Calculated properties

Within PBE, Zn7Hg2S3Te6 (No. 8) is found to have a mixing energy relative to Hg3STe2 and Zn3STe2 in the P3m1 structure of 7.673 meV/atom.

Within PBE+D3(BJ), an atomically thin sheet of 1T-PtSSe (2-layer stack) is found to have a cleavage energy Ecl of 0.7 J/m².

Within PBEsol, N substituting for O (next to 3 Cd and 1 Sn) in CdSnO3 (C2/m) (8.33% N) is found to have a computed highest occupied to lowest unoccupied eigenvalue gap of 0.053 eV.

ScSbTe3 (P2/m) was studied in PBE+D3(BJ), where its avg. distance from Sc to its 6 NNs equals 2.941 Å.